First-principles data

- Pt3AuZn4 in P4/mmm: DFT (PBEsol) volume per atom 14.3 Å^3/atom
- AgMn2InTe4 in I-42m, -0.75% biaxial strain in the (001) plane: MS0 volume per atom 31.9 Å^3/atom
- Nb8Cu3Ag in I4mm: PET-OMAD-S (machine-learned potential) compression modulus 154 GPa
- antiperovskite Mn3PtN: DFT (PBEsol) (remark: not the ground state) average DOS within approximately ±0.2 eV of the Fermi level 1.252 states/eV per atom, near-E_F spin polarization 27.23 %, largest on-site spin moment 2.151 μ_B
- Zn2GeSiN4 in I-42m, -3% uniaxial strain along [001], other dimensions held: r2SCAN meta-GGA mean nearest-neighbour distance 1.823 Å, distance from silicon to the closest atom in its first coordination shell 1.748 Å, longest Si–X distance (X = first-shell neighbor) 1.748 Å
- FeVF6 in Fm-3m, on the lattice of FeNbF6: DFT-LDA theoretical E_gap 0.00 eV
- KInCl3 in R3: r2SCAN meta-GGA static relative permittivity 9.6
- Ag4Zn2InGa in Cmmm: PET-MAD-S 1.6 (machine-learned potential) lowest zone-center optical phonon frequency (negative if imaginary) 39.68 cm-1